Calculations on C on O's site next to Y on Zr's site in monoclinic ZrO2 (P21/c) (in its lowest form at each charge) with HSE06 (remark: the supercell may bias an open shell's anisotropy; a charge isn't stable at this strain; not checked against measurements) yield a Fermi level above EV at which the stable charge state changes between +2 and 0, for a hydrostatic volume change of +1.5% of 3.186 eV.
With HSE06, we obtain for a chlorine-for-oxygen substitution next to a gallium-for-aluminum substitution in corundum (Al2O3) (global-minimum configuration found for each charge state) (remark: the supercell may bias an open shell's anisotropy; not checked against measurements) a Fermi level above EV at which the stable charge state changes between +2 and +1, for a hydrostatic volume change of +1.5% of 0.093 eV, a (+2/+1) charge transition level above the VBM at +2% biaxial strain in the (001) plane of 0.014 eV, a CTL (+2/+1) from the valence band edge at -1% strain, [100] uniaxial loading, most favourable orientation of 0.004 eV and a CTL (+2/+1) from the valence band edge at +1% strain, [100] uniaxial loading, most favourable orientation of 0.028 eV.